DFT results

According to DFT-LDA, the point defect Zr(V) in A15 IrV3 (#223) (site fraction 1/24) (remark: doubtful: it includes the strain energy of another functional's geometry) has a ΔE_sub of 0.73 eV. At the DFT (r2SCAN) level, the Mo3W2Nb (010) surface (#65) (t_film = 4.7 Å) shows an average nearest-neighbor distance ⟨dNN⟩ of 2.651 Å, a film thickness (nucleus to nucleus) of 2.914 Å and a smallest interatomic separation of 2.638 Å. At the BEEF-vdW level, the neutral point defect N(i) in Al2CuNb (#123) (supercell of 32 atoms) shows a density of states N(E) averaged over approximately EF ± 0.4 eV of 0.307 states/eV per atom. According to hybrid DFT (HSE06), IrCoTi2As2 (#115) has a cell volume per atom of 15.5 Å^3/atom. According to DFT (r2SCAN), TaZr2CrC4 (#65) has a density of states N(E) averaged over approximately EF ± 0.4 eV of 0.205 states/eV per atom, a spin polarization near the Fermi level of 23.39 % and a largest local magnetic moment (spin contribution) of 2.465 μB. At the DFT (PBEsol) level, the In6Ag3Sr2 (10-10) surface (#189) (t_film = 14.6 Å) (remark: doubtful) shows a density of states N(E) averaged over approximately EF ± 0.2 eV of 0.367 states/eV per atom. At the DFT (r2SCAN) level, Sn5Cr6NbGe (#187) shows a crystallographic density Dx of 8.463 g/cm^3, an average nearest-neighbor distance ⟨dNN⟩ of 2.604 Å, a cell parameter a of 5.246 Å, a c lattice constant of 8.819 Å, a mean interatomic distance between germanium and its 6 nearest neighbouring atoms of 2.603 Å and a mean interatomic distance between tin and its 6 nearest neighbouring atoms of 2.702 Å. According to GW (G0W0 from PBEsol), the wolframite-type NbGaO4 (010) surface (t_film = 11.1 Å) has a computed energy gap of 4.73 eV. At the WC level, the Al2Ta3 (100) surface (#127) (t_film = 10.4 Å) shows a density of states N(E) averaged over approximately EF ± 0.2 eV of 0.719 states/eV per atom. At the hybrid DFT (HSE06) level, Si7Ge3Sn4 (#1) shows a computed E_LUMO − E_HOMO of 0.067 eV. According to DFT (PBEsol), CuCo4Ti5 (#123) has a lowest q = 0 optical phonon frequency ν_opt (minus sign if imaginary) of 60.65 1/cm. According to rVV10, GaAl5Se6 (#8) (remark: doubtful: it relaxed to a cell whose proportions differ from the given one's by over 8%) has a harmonic average of the effective mass of holes over crystal directions of 0.315 m_0, a VRH shear modulus G of 16.79 GPa, a Young's modulus (Voigt–Reuss–Hill average) of 42.69 GPa, a highest Gamma-point phonon wavenumber of the calculated cell of 437.3 1/cm, a formation energy referenced to the R-3m phases of GaSe and AlSe of -5.184 meV/atom and a ν (Hill average) of 0.272.